rhombohedral HfY2MgO6 (space group R3), point defect S_O (site 1 of 2), on 1 of 24 sublattice sites
functional: MACE-MPA-0 (machine-learned potential)
substitution energy: 4.00 eV

L12 Pd3Ti, point defect Au_Ti, on 1 of 8 sublattice sites
functional: optB88-vdW
remark: doubtful: it includes the strain energy of another functional's geometry
substitution energy: 1.58 eV